Calculated properties

With ωB97M-V/SMD//B3LYP-D4, we obtain for the aqueous oxidation of the Si-Si bond of SiH(OH)-Si on an edge of a ten-atom cage cut from silicon and capped with H, as on a (100) face (a cluster model of silicon) by peracetic acid with HF (3 further explicit waters, etchant at 1 mol/L, its parts already together, multistep oxidation) (remark: this method missed its lab check) a Gibbs energy of activation at 25 °C taken as the largest increase from the reactants or any preceding minimum of 72.4 kJ/mol and a log10 of the Eyring rate constant per bond (s⁻¹) at 25 °C and 1 M preassociated etchant of 0.1. With PBE0-D3(BJ)/SMD//B3LYP-D4, we obtain for the aqueous cleavage of the Si-C bond of Si(OH)F2-CH2SiH3 (a cluster model of SiC or SiCO) by water (helped by ethylenediamine) (3 further explicit waters, etchant at 1 mol/L, associative path) (remark: this method missed its lab check) a Gibbs energy of activation at 25 °C taken as the largest increase from the reactants or any preceding minimum of 131.2 kJ/mol and a decadic logarithm of the Eyring–Polanyi rate per bond in s⁻¹ at 25 °C with etchant at 1 mol dm⁻³ of -10.2. Calculations on Si–Si bond breaking by F⁻ attack on Si(SiH$_{3}$)(OH)$_{2}$-SiH$_{3}$ in water (cluster model for Si) (4 further explicit waters, etchant at 1 mol/L, associative path) with ωB97M-V/SMD//B3LYP-D4 (remark: this method missed its lab check) yield a Gibbs energy of activation at 25 °C taken as the largest increase from the reactants or any preceding minimum of 38.5 kJ/mol, a decadic logarithm of the Eyring–Polanyi rate per bond in s⁻¹ at 25 °C with etchant at 1 mol dm⁻³ of 6.0 and a log10 k$_{Eyring}$ (second order, per bond, k in L mol⁻¹ s⁻¹, dilute limit, 25 °C) of 6.0. Calculations on the oxidative reaction of H$_{2}$SO$_{5}$ with the Si–H bond of SiH$_{2}$(GeH$_{3}$)–H (a molecular model of SiGe) in aqueous medium (3 further explicit waters, etchant at 1 mol/L, its parts already together, one-step oxidation) with LC-ωPBE-D3(BJ)/SMD//B3LYP-D4 (remark: this method missed its lab check; B3LYP-D4 and ωB97M-V disagree, so the saddle may be misplaced) yield a Gibbs energy of activation at 25 °C taken as the largest increase from the reactants or any preceding minimum of 160.2 kJ/mol and a log10 of the Eyring rate constant per bond (s⁻¹) at 25 °C and 1 M preassociated etchant of -15.3. With LC-ωPBE-D3(BJ)/SMD//B3LYP-D4, we obtain for the cleavage of the Si-N bond in SiF$_{3}$-N(SiH$_{3}$)$_{2}$ (a Si3N4 model cluster) by aqueous F⁻ (6 further explicit waters, etchant at 1 mol/L, an alternative to the lowest path found, associative path) (remark: this method missed its lab check; rough, as a constrained structure stands in for a saddle; ωB97M-V's Si-N barriers are far below those from measured etch rates) a Gibbs energy of activation at 25 °C taken as the largest increase from the reactants or any preceding minimum of 43.4 kJ/mol. Calculations on OH⁻-induced splitting of AlCl2(H2O)-PH2 (AlP model cluster) at its Al–P bond under aqueous conditions (3 extra explicit water molecules, etchant 1 M, non-lowest alternative pathway, hydrolysis route) with PBE0-D3(BJ)/SMD//B3LYP-D4 (remark: this method missed its lab check; the metal has fewer neighbors than in many solids, so may react far more easily than its film; the metal may hold too few waters; ωB97M-V's barriers on metals are below measured ones) yield a Gibbs energy of activation at 25 °C taken as the largest increase from the reactants or any preceding minimum of 53.2 kJ/mol. Calculations on Si-H bond oxidation by H$_{2}$O$_{2}$ in aqueous solution (Si cluster model Si(SiH$_{3}$)$_{3}$-H) (4 further explicit waters, etchant at 1 mol/L, an alternative to the lowest path found, one-step oxidation) with LC-ωPBE-D3(BJ)/SMD//B3LYP-D4 (remark: this method missed its lab check) yield a Gibbs energy of activation at 25 °C taken as the largest increase from the reactants or any preceding minimum of 164.6 kJ/mol. With r2SCAN-D4/SMD//B3LYP-D4, we obtain for Si–N bond cleavage in the silicon nitride cluster model Si(NHSiH$_{3}$)F$_{2}$-NHSiH$_{3}$ by HF with HCl in aqueous solution (3 further explicit waters, etchant at 1 mol/L, its parts already together, an alternative to the lowest path found, associative path) (remark: this method missed its lab check; ωB97M-V's Si-N barriers are far below those from measured etch rates) a Gibbs energy of activation at 25 °C taken as the largest increase from the reactants or any preceding minimum of 55.9 kJ/mol. Calculations on the aqueous cleavage of the Si-Si bond of SiF3-SiH2OH (a cluster model of silicon) by F⁻ (3 further explicit waters, etchant at 1 mol/L, an alternative to the lowest path found, associative path) with PBE0-D3(BJ)/SMD//B3LYP-D4 (remark: this method missed its lab check) yield a Gibbs energy of activation at 25 °C taken as the largest increase from the reactants or any preceding minimum of 95.7 kJ/mol. Calculations on the cleavage of the W–O bond by aqueous HF$_{2}$⁻ in the WO$_{2}$(OH)-OWO$_{2}$OH cluster model of WO$_{3}$ (3 further explicit waters, etchant at 1 mol/L, a path on which the metal first binds the new group) with ωB97M-V/SMD//B3LYP-D4 (remark: this method missed its lab check; the metal has fewer neighbors than in many solids, so may react far more easily than its film; the metal may hold too few waters; ωB97M-V's barriers on metals are below measured ones; forms with a further bridge, which can be much lower, were left out) yield a Gibbs energy of activation at 25 °C taken as the largest increase from the reactants or any preceding minimum of 52.7 kJ/mol and a decadic logarithm of the Eyring–Polanyi rate per bond in s⁻¹ at 25 °C with etchant at 1 mol dm⁻³ of 3.6. With PBE0-D3(BJ)/SMD//B3LYP-D4, we obtain for the cleavage of the Si–O bond by aqueous HF$_{2}$⁻ in the Si(OH)$_{2}$F-OSi(OH)$_{3}$ cluster model of SiO$_{2}$ (6 further explicit waters, etchant at 1 mol/L, associative path) (remark: this method missed its lab check) a Gibbs energy of activation at 25 °C taken as the largest increase from the reactants or any preceding minimum of 50.4 kJ/mol and a decadic logarithm of the Eyring–Polanyi rate per bond in s⁻¹ at 25 °C with etchant at 1 mol dm⁻³ of 4.0. Calculations on the wet-etch step in which HF in water breaks the Si-Ge bond of the SiGe cluster model Si(GeH$_{3}$)(OH)$_{2}$-GeH$_{3}$ (2 further explicit waters, etchant at 1 mol/L, an alternative to the lowest path found, associative path) with LC-ωPBE-D3(BJ)/SMD//B3LYP-D4 (remark: this method missed its lab check; ωB97M-V's barriers for Ge and SiGe are far above those from measured etch rates) yield a Gibbs energy of activation at 25 °C taken as the largest increase from the reactants or any preceding minimum of 91.4 kJ/mol. With ωB97M-V/SMD//B3LYP-D4, we obtain for the wet-etch step in which water, helped by NH$_{3}$, breaks the Si-Si bond of SiH(OH)-Si on an edge of a ten-atom silicon cluster terminated by H (cluster model of the (100) Si face) (3 further explicit waters, etchant at 1 mol/L, an alternative to the lowest path found, associative path) (remark: this method missed its lab check; the vibrations don't confirm a saddle) a Gibbs energy of activation at 25 °C taken as the largest increase from the reactants or any preceding minimum of 56.0 kJ/mol. With PBE0-D3(BJ)/SMD//B3LYP-D4, we obtain for the aqueous cleavage of the Ge-Ge bond of GeH(OH)2-GeH3 (a cluster model of germanium) by F⁻ with NH4⁺ (3 further explicit waters, etchant at 1 mol/L, its parts already together, an alternative to the lowest path found, associative path) (remark: this method missed its lab check; ωB97M-V's barriers for Ge and SiGe are far above those from measured etch rates) a Gibbs energy of activation at 25 °C taken as the largest increase from the reactants or any preceding minimum of 119.4 kJ/mol. With ωB97M-V/C-PCM//B3LYP-D4, we obtain for the aqueous cleavage of the Si-Cl bond of Si(SiH3)3-Cl (a cluster model of silicon after a halogen's etch) by OH⁻ (1 further explicit water, etchant at 1 mol/L, direct path with no adduct) (remark: this method missed its lab check; rough, as its top isn't a saddle; with so few waters the barrier may be far off) a Gibbs energy of activation at 25 °C taken as the largest increase from the reactants or any preceding minimum of 30.1 kJ/mol and a decadic logarithm of the Eyring–Polanyi rate per bond in s⁻¹ at 25 °C with etchant at 1 mol dm⁻³ of 7.5. Calculations on the Si(SiH$_{3}$)F$_{2}$-H + ClO⁻ reaction (aqueous Si-H oxidation, cluster model of Si) (3 further explicit waters, etchant at 1 mol/L, multistep oxidation) with DLPNO-CCSD(T)/CBS//B3LYP-D4 plus ωB97M-V/SMD solvation (remark: this method missed its lab check; only the oxidant's O transfer was searched, and its Cl transfer may be much faster) yield a Gibbs energy of activation at 25 °C taken as the largest increase from the reactants or any preceding minimum of 45.9 kJ/mol and a decadic logarithm of the Eyring–Polanyi rate per bond in s⁻¹ at 25 °C with etchant at 1 mol dm⁻³ of 4.7.